Formula, Theory, Remark, Result
"interface of AlAsP (P content 81.25%) with AlGaP (Al content 18.75%), strained to GaP (001)", HSE06 + SOC, -, CBO (second layer relative to the first layer) 0.516 eV; VBO (first layer relative to the second layer) -0.313 eV; calculated band gap E_g of the first layer 2.03 eV; calculated band gap E_g of the second layer 2.23 eV
Fm-3m Al(111) on Pnma GdAlO3(100), r2SCAN+rVV10 with HSE06 band edges, this method failed a lab check: a barrier's change between two metals on one substrate; 4f levels left out, φ_Bn 2.47 eV; φ_Bp 4.36 eV